Q: What does r2SCAN give for Y<sub>3</sub>In<sub>3</sub>Al<sub>2</sub> (#63)?
A: The optical absorption per unit volume of a small spherical particle in water between 400 and 700 nm is 15 μm²/μm³ and the optical absorption per unit volume of a small spherical particle in water between 700 and 1350 nm is 6.0 μm²/μm³.

Task: estimate the r2SCAN result for TiCuAgZn (#216).
Answer: ΔH<sub>f</sub> -0.04 eV/atom

Q: What does r²SCAN+rVV10 shifted to the HSE06 gap give for Tl<sub>4</sub>NpSe<sub>4</sub> (#12)?
A: The n (λ = 589 nm, E at 48° to c) is 3.32, the refractive index along the b axis at 589 nm is 3.37 and the refractive index for 589 nm light polarised at an angle of 17° to the a-axis is 3.39.

Task: estimate the r2SCAN result for TaZn<sub>5</sub> (#65).
Answer: C<sub>44</sub> 69.1 GPa, C<sub>55</sub> 69.1 GPa and C<sub>66</sub> 87.4 GPa

Q: What does HSE06 give for CaNi<sub>2</sub>P<sub>4</sub> (#70)?
A: The calculated E<sub>gap</sub> is 0.00 eV.

Q: What does r²SCAN+rVV10 give for KInSe<sub>2</sub> (#15)?
A: The occupation n_3p per K atom is 6.0, the K 3p-band center vs. VBM (occupied states) is -13.16 eV, the occupation n_5s per In atom is 1.0, the In 5s-band center vs. VBM (occupied states) is -5.56 eV, the occupation n_5p per In atom is 1.6 and the occupation n_4p per Se atom is 4.8.

Q: What does r2SCAN give for SrPdGe<sub>2</sub> (#166)?
A: The imaginary part of the interband dielectric function at 3 eV is 8.9 and the imaginary part of the interband dielectric function at 5 eV is 5.9.

Q: What does r2SCAN give for Mg<sub>2</sub>Si (#189)?
A: The rigidity modulus is 37.7 GPa, the elastic modulus is 93.8 GPa, the negative ratio of transverse to axial strain is 0.25, the density ρ is 2.18 g/cm3, the bulk modulus (K) is 61.3 GPa and the A^U is 0.16.
Experimentally, Mg2Si (Fm-3m) has a shear modulus of 47.6 GPa (Voigt average from measured stiffnesses), a Poisson's ratio of 0.18 and a bulk modulus of 55 GPa. Experimentally, Mg2Si (antifluorite, Fm-3m) has a Young's modulus of 120 GPa. Experimentally, Mg2Si (phase not stated) has a density of 2 g/cm³ (293 K, approximate value, cubic crystals).

Q: What does r²SCAN+U give for MnTiV<sub>4</sub>O<sub>12</sub> (#5)?
A: The energy separation to the next valence band of the same spin is 0.01 eV.

Q: What does r2SCAN give for ScRh2Sb (I4/mmm)?
A: The imaginary part of the interband dielectric function at 0.5 eV is 31, the imaginary part of the interband dielectric function at 0.75 eV is 14, the imaginary part of the interband dielectric function at 1 eV is 13, the imaginary part of the interband dielectric function at 1.25 eV is 18, the imaginary part of the interband dielectric function at 1.5 eV is 42 and the imaginary part of the interband dielectric function at 2 eV is 20.

Task: estimate the r2SCAN result for La<sub>2</sub>Ni<sub>2</sub>Ge<sub>3</sub> (#63).
Answer: nearest-neighbour Ni–Ge distance 2.54 angstrom, d<sub>NN</sub>(Ge–Ge) 2.55 angstrom, nearest-neighbour La–Ni distance 2.89 angstrom and nearest-neighbour La–Ge distance 3.06 angstrom

Task: estimate the r2SCAN result for CuAu<sub>5</sub>Zn<sub>8</sub> (#82).
Answer: calculated E<sub>gap</sub> 0.00 eV

Q: What does r2SCAN give for CaNbSbO<sub>6</sub> (#163)?
A: The ΔH<sub>f</sub> is -2.53 eV/atom.

Q: What does r²SCAN+rVV10 shifted to the HSE06 gap give for BaSnS<sub>2</sub> (#11)?
A: The index of refraction at 589 nm approximately perpendicular to the bc-plane is 2.59, the n (λ = 589 nm, E at 4° to c) is 3.09 and the refractive index along the b axis at 589 nm is 3.14.

Task: estimate the r2SCAN result for Tb<sub>6</sub>Co<sub>2</sub>Ga (#71).
Answer: C<sub>44</sub> 28.4 GPa, C<sub>55</sub> 24.4 GPa and C<sub>66</sub> 28.5 GPa

Task: estimate the r²SCAN+rVV10 result for GaNpBr<sub>4</sub> (#74).
Answer: atomic volume 36.8 Å³/atom